1. Rb3Ba7Ni5Ir5O30 [R3m]: r2SCAN formation energy -1.69 eV per atom
2. AlSi [P2/c, no. 13]: r2SCAN formation energy 0.09 eV per atom
3. BMo3N5 [P63/mmc, no. 194]: r2SCAN formation energy -0.33 eV per atom
4. CrHfO5 [P41212, no. 92]: r²SCAN+rVV10 formation energy -2.60 eV per atom
5. GaHf2SiTaZr [C2, no. 5]: r2SCAN formation energy -0.60 eV per atom
6. Sr3PtC2 [R-3m]: r2SCAN formation energy 0.11 eV per atom
7. AlInS6Si2 [P1, no. 1]: r2SCAN formation energy -0.84 eV per atom
8. B3MnRu3Tc3 [P63mc, no. 186]: PBEsol formation energy -0.28 eV per atom
9. In2Se4Te [P-1, no. 2]: r²SCAN+rVV10 formation energy -0.43 eV per atom
10. Ga2NiSb3 [P21/m, no. 11]: r²SCAN+rVV10 formation energy -0.16 eV per atom
11. As2Se3 [R-3m, no. 166]: r²SCAN+D4 formation energy -0.10 eV per atom; vs experimental value: As2Se3 (phase not stated): formation enthalpy -102.6 kJ/mol, or -0.2127 eV/atom
12. Pd9Te [P4/nmm]: r2SCAN formation energy -0.08 eV per atom